{"compound": "Sn4AgAu2Co", "space_group": "P2/m", "method": "vdW-DF-C09", "total magnetic moment per atom [μB/atom]": 0.00}
{"compound": "RuMn", "space_group": "Pm-3m", "method": "LDA", "total magnetic moment per atom [μB/atom]": 1.51}
{"compound": "TiZrMn2O6", "space_group": "R3", "system": "+3.6% biaxial (0001) strain at constant perpendicular cell length", "method": "mBJ", "remark": "not the ground state", "total magnetic moment per atom [μB/atom]": 1.00}
{"compound": "InV2KF10", "space_group": "Pmma", "method": "r²SCAN", "total magnetic moment per atom [μB/atom]": 0.00}
{"compound": "Ag6MnNi2O6", "space_group": "C2/c", "method": "PBE+U", "total magnetic moment per atom [μB/atom]": 0.00}
{"compound": "CuCoW6", "space_group": "Pm-3", "method": "WC", "total magnetic moment per atom [μB/atom]": 0.16}
{"compound": "cubic TiF3", "method": "PW91", "total magnetic moment per atom [μB/atom]": 0.25}
{"compound": "MoV2TaS6", "space_group": "R3", "method": "PBE", "remark": "not the ground state", "total magnetic moment per atom [μB/atom]": 0.31}